First-principles data

surface reaction Si3H8* → SiH3SiHSiH3* + H* over CoSi(100) (Co/Si termination) at an iPr-amd coverage of 1.3 per nm², 1.56 nm² cell, iPr-amd: N,N'-diisopropylacetamidinate
functional: optB88-vdW//rev-vdW-DF2
remark: not checked against measurements; an adsorbate has partly split; an adsorbed state may be short-lived; it may split as it lands
reaction energy with each species adsorbed separately: 0.20 eV

NH2/NH-terminated β-Si3N4(0001) (6.0 NH2/nm², 6.0 NH/nm²), etch step (*N)2SnF2 + HF(g) + H2O(g) → (*N)SnF3···*NH + H2O(g) (HF adding across the Sn-N back bond, with H2O as the proton's relay; once the site has reacted with 1 HF; Sn in place of the reacting Si atom; the site also has a dative bond to *NH2), 1.50 nm² cell
functional: r²SCAN+rVV10
remark: not checked against measurements
ΔE (separated reactants → separated products): -0.97 eV
reaction energy ΔEr (free reactants to adsorbed products, desorption excluded): -1.64 eV
E_des of the gaseous product: 0.68 eV

NHNH_ad → 2 NH_ad on Rh(100)
functional: r²SCAN+rVV10//rev-vdW-DF2
remark: not checked against measurements
reaction energy with each species adsorbed separately: -1.18 eV

surface reaction SiH2I2* → SiHI2* + H* on silicon-terminated NbSi2(10-12) precovered with 3.9 N(CH3)2/nm², 1.53 nm² cell
functional: r²SCAN+rVV10//rev-vdW-DF2
remark: not checked against measurements; an adsorbed state may be short-lived; it may split as it lands; the surface itself rearranges; a bond is so stretched that an adsorbate may be little more than its pieces; the layer rearranges into a higher form than its reference, and a lower one may exist
reaction energy with each species adsorbed separately: -0.79 eV